Computed values

* Pb4Zn2N2AsP (Pm, #6): hybrid DFT (HSE06) mean distance between the Pb site and its first-shell neighbors 2.506 Å